Calculated properties

crystal, symmetry, case, theory, remark, mean distance to the nearest neighbour [Å], distance between the film's outermost nuclei [Å], shortest distance between two atoms [Å]
Ag2Cu5, I4/mmm, "(001) surface, 11.9 Å film", r2SCAN, -, 2.530, 9.608, 2.464
V4Pd (100), Fmmm, film thickness 6.1 Å, PBEsol, -, 2.427, 4.942, 2.386
Mn3Fe2Co2, R3m, "(11-20) surface, 6.0 Å film", PBEsol, doubtful, 2.368, 5.008, 2.330
double perovskite La2ZnPtO6 (010), -, film thickness 5.7 Å, r2SCAN, -, 1.975, 4.878, 1.839